Simulation summary

rhombohedral LiInTe2 (R3m, no. 160), (0001) in-plane biaxial strain of +2% | optB88-vdW (remark: doubtful: it includes the strain energy of another functional's geometry) | energy relative to the unstrained structure: -1.386 meV per atom
antifluorite Li2Te, +0.75% axial strain in the [001] direction | rSCAN | energy relative to the unstrained structure: 0.151 meV per atom | uniaxial normal stress (compression negative): 0.306 GPa
monoclinic Sn2GeSiO8 (Pm, no. 6), (001) in-plane biaxial strain of +0.75% | SevenNet-0+D3(BJ) (machine-learned potential) | energy relative to the unstrained structure: 1.080 meV per atom | half-trace of the in-plane stress tensor (compression negative): 2.160 GPa
cubic BaTiO3, (111) in-plane biaxial strain of -1.2% | PET-OMat-S (machine-learned potential) | energy relative to the unstrained structure: 4.301 meV per atom | half-trace of the in-plane stress tensor (compression negative): -4.475 GPa
VSnSe4, sheet, +1% uniaxial strain in its plane, at right angles to a shortest lattice vector, other dimensions held | SevenNet-l3i5 (machine-learned potential) | energy relative to the unstrained structure: 0.569 meV per atom | uniaxial stress as force per unit width (positive for tension): 0.453 N/m
orthorhombic Ni3AgAl4 (Cmmm, no. 65), +1.5% biaxial strain in (001), no Poisson relaxation | PBEsol (remark: doubtful) | energy relative to the unstrained structure: 5.413 meV per atom
monoclinic Ga6AlN7 (C2/m, no. 12), (100) in-plane biaxial strain of +1% | SevenNet-l3i5 (machine-learned potential) | energy relative to the unstrained structure: 1.332 meV per atom | half-trace of the in-plane stress tensor (compression negative): 2.159 GPa
orthorhombic ScCoSi (Pnma, no. 62), -1.5% axial strain in the [100] direction | MACE-MPA-0 (machine-learned potential) | energy relative to the unstrained structure: 1.836 meV per atom | uniaxial normal stress (compression negative): -2.694 GPa